DFT results

formula & symmetry & measured & functional & a [angstrom] & lattice parameter b [angstrom] & cell length c [angstrom] & crystal density [g/cc] & average nearest-neighbour interatomic distance [angstrom] & closest atom–atom distance [angstrom] \\
\hline
trititanium aluminide & #59 & Ti3Al (P63/mmc): density 4.2 g/cm³ & r2SCAN & 4.650 & 5.586 & 5.124 & 4.256 & 2.782 & 2.767 \\